{"formula": "O-deficient monoclinic Hf₀.₂₅Zr₀.₇₅O₂ (P21/c) with 6.25% of O sites vacant and uncompensated", "case": "zero pressure, one Zr₂₄Hf₈O₆₀ SQS", "xc": "r²SCAN+rVV10", "remark": "not checked against measurements", "mean static dielectric constant at fixed strain": 19.9, "mean high-frequency relative permittivity": 5.95, "smallest eigenvalue of the static εr tensor at zero strain change": 16.2, "ε2^S (static, ε1^S ≤ ε2^S ≤ ε3^S, principal values)": 20.9, "maximum principal value of the clamped static dielectric tensor (constant strain)": 22.8}